DFT results

transition-state theory on r2SCAN+rVV10 gives the reaction O-[C6H15Si]* + MoCl5 → O-MoCl4* + [C6H15Si]Cl at a full inhibitor layer of (tert-butyl)(dimethylamino)dimethylsilane (bound by SiMe2(tBu)(NMe2) + H* → SiC6H15* + C2H7N; 2.1 per nm²) on non-crystalline SiO₂ with 4.1 surface OH groups per square nanometer (1.45 nm² cell, gas at 10 Pa) (remark: not checked against measurements; a higher saddle may lie on the way; one patch of a glass that a learned potential made; the slab has a lower form; with estimated vibrations) a log10(A / s⁻¹) for the reaction from the adsorbed state at 400 °C of 11.4 and a log k (base 10, k in s⁻¹) for the surface reaction from the adsorbed state at 400 °C of -11.7.
transition-state theory on r2SCAN+rVV10 predicts that the reaction [C2H6N]* + Hf(MeCp)2Me(OMe) → Me* + [C2H6N]Hf(MeCp)2(OMe) (Hf(MeCp)2Me(OMe) = methoxo(methyl)bis(methylcyclopentadienyl)hafnium) at a full inhibitor layer of bis(dimethylamino)dimethylsilane (bound by SiMe2(NMe2)2 → SiC4H12N* + C2H6N*; 1.3 per nm²) on bare W(110) surface (1.48 nm² cell, gas at 10 Pa) (remark: not checked against measurements; from a constrained structure, not a true saddle; with estimated vibrations) has a log10(A / s⁻¹) for the reaction from the adsorbed state at 250 °C of 9.7 and a log k (base 10, k in s⁻¹) for the surface reaction from the adsorbed state at 250 °C of -14.6.